First-principles data

According to rev-vdW-DF2, CH3CC(ads) on NiAl(100) with Al termination (remark: this method missed its lab check) has a formation energy (reference species: CH4(g), H2(g)) of 2.87 eV. According to HSE06 (relaxed in HSE06), F interstitial in amorphous In-Ga-Zn-O (In:Ga:Zn = 10:1:1) (at a site where it rests at charge -1 as a fluoride ion, with F bonded to In at 2.04 Å, In at 2.08 Å, Fermi level at the conduction band minimum, against ½F2) (remark: a learned potential made the glass; not checked against measurements; one site in one model) has an E_f (q = -1) of -2.98 eV. At the RPBE//rev-vdW-DF2 level, SiHCl2* on Co/Si-terminated CoSi(100) bearing 3.2 pre-adsorbed N,N′-dimethylacetamidinate (Me-amd) ligands per nm² (1.56 nm² cell, Me-amd: N,N'-dimethylacetamidinate) (remark: the same calculation in rev-vdW-DF2 missed its lab check on clean surfaces; the layer has a lower arrangement that the search missed) shows a formation energy (gas-phase references: HCl, SiH4, H2) of -0.36 eV. At the HSE level, interstitial In near the interface of amorphous Al2O3 on amorphous InGaZn4O7 (6.4 Å into the amorphous InGaZn4O7 from interface 1, bonded to 5 O at charge +3, Fermi level at the VBM of amorphous InGaZn4O7, against tetragonal In) (remark: one site in one model; includes a wider rearrangement of the stack; the defect moves or rebonds away from this site; not converged with the cell's size; a hybrid's energy for a metal is a doubtful reference; not checked against measurements) shows an E_f (q = +3) of -6.15 eV.